BN [F-43m], recoiling N atom, struck atom coordinated to 4 B, 184 atoms per cell, 0 K, momentum transfer along [0.75 0.4 1], 54° off the direction to a bonded atom, N lying 2.4 Å downrange at a lateral offset of 0.9 Å | r2SCAN molecular dynamics | max. PKA displacement (E_PKA = 35.7 eV) 3.00 Å